Calculated properties

- ZrPd$_6$Bi (space group P4/mmm), Pb$_\text{Bi}$, 1/4 substitution: DFT (PBEsol) substitution energy -0.37 eV
- Nb4Ru5Zn (space group P4/mmm), (110) surface, 4.4 Å film: r2SCAN meta-GGA E$_{surf}$ 2.09 J m⁻²
- TaAg$_3$Pt (space group Cm): DFT (PBEsol) bulk modulus K 171 GPa
- CaTiGe$_2$O$_7$ (space group C2), P$_\text{O}$ (site 2 of 4), 1/21 substitution: DFT (PBEsol) net magnetic moment of the simulation cell (spin only) 1 μ_B, largest single-site spin moment (m$_{max}$) 0.346 μ_B
- FeCo$_4$Pd$_3$Pt$_3$Cu (space group Pm): MACE-MPA-0 (machine-learned potential) polycrystalline shear wave velocity 2.594 km/s, θ$_D$ from elastic constants 361.4 K
- GdNi$_4$Si (space group Cmmm): HSE06 hybrid DFT electronic density of states near the Fermi level (within about 0.4 eV) 0.389 states/eV per atom, electron spin polarization in an energy window around E$_F$ 5.97 %, largest single-site spin moment (m$_{max}$) 7.139 μ_B
- Ni$_3$InSnSe$_2$ (space group R-3m), P$_\text{Se}$, 1/8 substitution: DFT-LDA (remark: doubtful: it includes the strain energy of another functional's geometry) substitution energy -0.10 eV
- Cu$_2$ZnI$_4$ (space group P-42m), neutral V$_\text{Zn}$, vs. pure elements, 28 atoms/cell: SevenNet-l3i5+D3(BJ) (machine-learned potential) energy of formation 1.49 eV
- Ta$_2$Zn$_3$Al$_3$ (space group Pmmm), neutral Al$_\text{Ta}$, vs. pure elements, 32 atoms/cell: DFT (PBEsol) energy of formation 1.30 eV
- monoclinic Li₂IrI₅Br (space group Cm): rVV10 bulk modulus K 19 GPa
- KIrS$_2$ (space group R-3m), neutral S$_\text{i}$, vs. pure elements, 28 atoms/cell: r2SCAN meta-GGA energy of formation 1.91 eV
- SrMg$_2$PtGa, (100) slab, ~9 Å thick, outermost Ga replaced by Si: HSE06 hybrid DFT calculated band gap 0.00 eV
- Ta$_4$V$_5$WC$_5$ (space group P3m1), B$_\text{C}$ (site 1 of 5), with 20% boron: HSE06 hybrid DFT electronic density of states near the Fermi level (within about 0.4 eV) 0.307 states/eV per atom
- Cs$_2$RbI$_3$Br$_6$ (space group C2/m): r2SCAN meta-GGA Cs–neighbour distance averaged over the 8 closest atoms 3.823 Å, Rb–neighbour distance averaged over the 8 closest atoms 3.755 Å
- (010) Hg$_3$STe$_2$ surface (space group Imm2), 13.4 Å slab: DFT (PBEsol) E$_{surf}$ 0.16 J m⁻²
- CaPtPdGa2 (space group P4/nmm), neutral Ga-on-Pd antisite, 30-atom cell: r2SCAN meta-GGA electronic density of states near the Fermi level (within about 0.4 eV) 0.454 states/eV per atom